Calculated properties

| Formula | Space group | Functional | Remark | Heat of formation [eV/atom] |
|---|---|---|---|---|
| lead tin fluoride (PbSnF4) | P2_1, no. 4 | GGA-PBEsol | doubtful: it includes the strain energy of another functional's geometry | -2.26 |